Computed values

r2SCAN run on S substituting for Ti at the coincidence interface of C54 TiSi2(001) with Ta-terminated WC-type TaN(0001), most stable site, one solute atom per 1.38 nm², matched at 7:19 surface cells, rotated by 4.2°, TaN strained by -1.2% and -1.8%, with a the shortest axis and c the longest (remark: an idealized interface, with no sites tried inside the TaN; the host has moments that may be an artifact) finished: nearest Ta neighbour distance from the S solute = 2.33 Å, nearest Si neighbour distance from the S solute = 2.59 Å, nearest N neighbour distance from the S solute = 3.21 Å, net atomic charge of the S solute (Bader) = -1.09 e, volume of the Voronoi polyhedron around the S solute = 17.1 Å^3
r2SCAN run on S substituting for Ti at the coincidence interface of C54 TiSi2(001) with bcc Ta(110), most stable site, one solute atom per 1.18 nm², matched at 6:15 surface cells, rotated by 10.7°, Ta strained by 1.6% and 0.2%, with a the shortest axis and c the longest (remark: an idealized interface, with no sites tried inside the Ta) finished: nearest Ta neighbour distance from the S solute = 2.44 Å, nearest Si neighbour distance from the S solute = 2.58 Å, nearest Ti neighbour distance from the S solute = 2.81 Å, net atomic charge of the S solute (Bader) = -1.13 e, volume of the Voronoi polyhedron around the S solute = 16.9 Å^3